First-principles data

bare GaN(10-10), C atom (bonded to 3 H and N; one of 2 alike) of intact adsorbed HNMe2, coverage 1.01 per nm²
functional: r2SCAN ΔSCF on r2SCAN+rVV10 geometries
remark: its lab check passed, but had no case like this
BE(C 1s) relative to E_vac of the surface prior to adsorption (single-line experimental calibration): 291.49 eV

clean (1̄11) face of HfO₂ in the monoclinic phase, C atom (in CH3Cl2Si; bonded to 3 H and Si) of reacted SiMeCl3 (split into CH3Cl2Si (on Hf and O) and Cl (on Hf)), 0.76 nm⁻² coverage
functional: HSE06 ΔSCF on r2SCAN+rVV10 geometries
remark: its lab check passed, but had no case like this; other products may be lower
BE(C 1s) relative to E_vac of the surface prior to adsorption (single-line experimental calibration): 290.20 eV

OH-terminated anatase TiO₂(001) (4.7 terminal OH nm⁻²), C atom (bonded to 3 H and O; one of 3 alike) of intact adsorbed Si(nPr)(OMe)3, 0.78 nm⁻² coverage
functional: HSE06 ΔSCF on r2SCAN+rVV10 geometries
remark: its lab check passed, but had no case like this; the real surface's full reconstruction is left out
BE(C 1s) relative to E_vac of the surface prior to adsorption (single-line experimental calibration): 292.03 eV

bare Mo(110), C atom (bonded to O and Co, and to 3 Mo of the surface; one of 4 alike) of intact adsorbed dicobalt hexacarbonyl tert-butylacetylene, coverage 0.65 per nm²
functional: r2SCAN ΔSCF on r2SCAN+rVV10 geometries
remark: its lab check passed, but had no case like this; partly dissociated, with a bond stretched by over 18%
E_B(C 1s) (E_F = 0, calibrated to one experimental line): 284.62 eV

Ru(0001) with 1 ML of H in fcc sites, C atom (bonded to 3 H and C; one of 6 alike) of intact adsorbed SiH2(NHtBu)2, 0.63 nm⁻² coverage
functional: RPBE ΔSCF on r2SCAN+rVV10 geometries
remark: its lab check passed, but had no case like this; at best metastable, as a reacted form is lower; the hole is probably overscreened in this small cell; a charge-transfer final state, so the main line may lie higher
E_B(C 1s) (E_F = 0, calibrated to one experimental line): 285.05 eV

clean Ta(110) surface, C atom (in C2H4; bonded to 2 H and C, and to 2 Ta of the surface; one of 2 alike) of the adsorbed product of the step Et* → CH2=CH2* + H* (earlier: Et is adsorbed alone), 0.81 nm⁻² coverage
functional: RPBE ΔSCF on r2SCAN+rVV10 geometries
remark: the product may have lower forms
E_B(C 1s) (E_F = 0, calibrated to one experimental line): 284.15 eV

α-cristobalite SiO2(101) with 4.9 single silanols per nm², C atom (in C3H9O4Si; bonded to 3 H and O) of the adsorbed product of the step O-SiHMe(OEt)* + O3 → O-SiH(OEt)(OOOMe)* (earlier: SiHMe(OEt)2 binds at O-H and loses OEt as EtOH), coverage 0.61 per nm²
functional: HSE06 ΔSCF on r2SCAN+rVV10 geometries
remark: its lab check passed, but had no case like this; the product may have lower forms
BE(C 1s) relative to E_vac of the surface prior to adsorption (single-line experimental calibration): 291.95 eV

clean diamond(100) in the symmetric-dimer (2×1) structure, C atom (in C2H6ClSi; bonded to 3 H and Si; one of 2 alike) of reacted SiMe3Cl (split into C2H6ClSi (on C) and CH3 (on C)), 0.99 nm⁻² coverage
functional: HSE06 ΔSCF on r2SCAN+rVV10 geometries
remark: its lab check passed, but had no case like this; other products may be lower
BE(C 1s) relative to E_vac of the surface prior to adsorption (single-line experimental calibration): 289.44 eV
ΔBE(C 1s) vs. the substrate peak: -1.56 eV

TiN(100) (clean surface), C atom (bonded to 3 H and Al) of intact adsorbed AlMeCl2, 0.86 nm⁻² coverage
functional: PBEsol ΔSCF on r2SCAN+rVV10 geometries
remark: its lab check passed, but had no case like this
E_B(C 1s) (E_F = 0, calibrated to one experimental line): 284.47 eV

clean β-Si₃N₄(0001) surface, C atom (bonded to O and Mo; C-O 1.15 Å, C-Mo 1.98 Å; one of 3 alike) of intact adsorbed Mo(CO)6, 0.67 nm⁻² coverage
functional: HSE06 ΔSCF on r2SCAN+rVV10 geometries
remark: its lab check passed, but had no case like this; the surface is metastable, as it has a lower form; at best metastable, as a reacted form is lower
BE(C 1s) relative to E_vac of the surface prior to adsorption (single-line experimental calibration): 292.81 eV

clean Pt(111) surface, C atom (in C2H5; bonded to 2 H and C, and to Pt of the surface; one of 2 alike) of the adsorbed product of the step ZnEt* → Zn* + Et* (earlier: ZnEt2 dissociates at its bond to Et), 0.94 nm⁻² coverage
functional: r2SCAN ΔSCF on r2SCAN+rVV10 geometries
remark: its lab check passed, but had no case like this; the program warned about the relaxation's electronic state; the product may have lower forms
E_B(C 1s) (E_F = 0, calibrated to one experimental line): 283.23 eV

hydroxyl-covered monoclinic ZrO₂(1̄11) with a bridging OH density of 4.5 × 10¹⁴ cm⁻², C atom (bonded to H, N and 2 C; C-N 1.47 Å, C-C 1.54 Å) of intact adsorbed SiH3(NiPr2), 0.75 nm⁻² coverage
functional: HSE06 ΔSCF on r2SCAN+rVV10 geometries
remark: its lab check passed, but had no case like this; a bond of the surface opens
BE(C 1s) relative to E_vac of the surface prior to adsorption (single-line experimental calibration): 290.09 eV

clean C54 TiSi₂(001) surface, C atom (bonded to 3 H and N; C-N 1.43 Å) of intact adsorbed W(NtBu)2(NMe2)2, 0.64 nm⁻² coverage
functional: r2SCAN ΔSCF on r2SCAN+rVV10 geometries
remark: its lab check passed, but had no case like this; the thin slab distorts; the surface is metastable, as it has a lower form; partly dissociated, with a bond stretched by over 18%; a bond of the surface opens
E_B(C 1s) (E_F = 0, calibrated to one experimental line): 285.57 eV

hydroxylated α-Al₂O₃(0001) termination with 15.3 μ-OH/nm², C atom (in a molecule with no bond to the surface; bonded to H, 2 C and Ru; one of 8 alike) of intact adsorbed Ru(EtCp)2, 0.73 nm⁻² coverage
functional: HSE06 ΔSCF on r2SCAN+rVV10 geometries
remark: its lab check passed, but had no case like this
BE(C 1s) relative to E_vac of the surface prior to adsorption (single-line experimental calibration): 288.95 eV

clean Cu(111) surface, C atom (in C2H6In; bonded to 3 H and In; one of 2 alike) of the adsorbed product of the step InMe3 → InMe2* + Me*, 1.14 nm⁻² coverage
functional: r2SCAN ΔSCF on r2SCAN+rVV10 geometries
remark: its lab check passed, but had no case like this; the product may have lower forms
E_B(C 1s) (E_F = 0, calibrated to one experimental line): 283.04 eV

hydroxylated MgO(111), with 13.1 bridging OH per nm², C atom (in C5H5MgO3; bonded to H and 2 C; C-C 1.36 to 1.50 Å) of the adsorbed product of the step O-Mg(C5H5)* + O3 → O-Mg(C5H5O3)* (earlier: MgCp2 binds at O-H and loses Cp as CpH), coverage 1.09 per nm²
functional: PBEsol ΔSCF on r2SCAN+rVV10 geometries
remark: its lab check passed, but had no case like this; the product may have lower forms
BE(C 1s) relative to E_vac of the surface prior to adsorption (single-line experimental calibration): 287.02 eV